| compound | symmetry | theory | average interband ε₂ between 800 and 2500 nm |
|---|---|---|---|
| intermetallic La$_2$InSn$_5$ | Pbam, no. 55 | r2SCAN | 61 |
| intermetallic Sr$_4$Pd$_3$Sn | Pmm2, no. 25 | r2SCAN | 22 |
| intermetallic Y$_2$RuRhGa | Imm2, no. 44 | r2SCAN | 32 |
| Hf2Ir5Pt | Pbam | r2SCAN | 36 |